DFT results

[r2SCANh] HfCa16Ge15O48 (P-1): theoretical energy gap = 4.01 eV